First-principles data

With a mean-field microkinetic model on rev-vdW-DF2 (worse than guessing on published processes), we obtain for thermal ALD of Mo on Mo(110) from MoO2(acac)2, then HI, then H2 (doses: 10 Pa for 2 s then 100 Pa for 10 s then 100 Pa for 10 s, with 5 s purges, acac: acetylacetonate) (remark: this model missed its lab check; the model has no sink for the precursor's carbon, so any that stays limits growth; no growth of Mo, with solid MoC favoured; that may be false, as this functional puts deposition too far uphill; not yet steady) a net Mo growth per cycle (400 °C) of 0.012 atoms/nm². With r2SCAN+rVV10, we obtain for Ir_4 on clean IrO$_{2}$(110) (lowest form found, unreacted with the surface) (remark: this method missed its lab check; may include a change of the surface itself; the thin slab distorts) a binding energy per atom against isolated adatoms (positive if bound) of 1.57 eV, an energy to detach one atom as an isolated adatom of 2.75 eV, an energy per atom relative to the bulk metal of 1.61 eV, a binding energy per atom against free atoms (positive if bound) of 5.97 eV and an energy to split into adsorbed clusters of 2 and 2 atoms of 2.31 eV.